DFT results

AlB2-type hafnium diboride (11$\bar{2}$0) (P6/mmm), slab thickness = 9.4 Å / PBEsol / surface energy per unit area 4.01 J m⁻²
MoW$_3$ (010) (Cmmm), slab thickness = 6.7 Å / PBEsol / surface energy per unit area 3.55 J m⁻²
NaBiS2 (R-3m), (11-20) surface, 16.3 Å film / PBE / surface energy per unit area 0.42 J m⁻²
FeB-type titanium monosilicide (001) (Pnma), slab thickness = 5.0 Å / rev-vdW-DF2 (remark: doubtful: it includes the strain energy of another functional's geometry) / surface energy per unit area 2.63 J m⁻²
Al$_2$InSb$_3$ (100) (I$\bar{4}$m2), slab thickness = 11.1 Å / r²SCAN+D4 (remark: doubtful: it includes the strain energy of another functional's geometry) / surface energy per unit area 0.65 J m⁻²
alpha-gallia (0001), slab thickness = 4.5 Å / PET-MAD-S 1.6 (machine-learned potential) / surface energy per unit area 1.27 J m⁻²
TiSnS4 (Imma), (110) surface, 7.6 Å film / PBE / surface energy per unit area 0.25 J m⁻²
wurtzite boron monophosphide (10$\bar{1}$0) (P6$_3$mc), slab thickness = 11.0 Å / PET-OMAD-S (machine-learned potential) / surface energy per unit area 1.74 J m⁻²
TaN (tantalum(III) nitride) (P$\bar{6}$2m), (10$\bar{1}$0) facet, slab thickness = 7.5 Å / PET-OMat-S (machine-learned potential) / surface energy per unit area 2.13 J m⁻²
Ti3CN2 (P-3m1), (10-10) surface, 7.9 Å film / SevenNet-0 (machine-learned potential) / surface energy per unit area 2.76 J m⁻²
hexagonal cadmium(II) selenide (10$\bar{1}$0), slab thickness = 3.8 Å / PET-OMat-S (machine-learned potential) / surface energy per unit area 0.20 J m⁻²
Co3B (Pnma), (001) surface, 10.9 Å film / PET-OMat-S (machine-learned potential) / surface energy per unit area 2.68 J m⁻²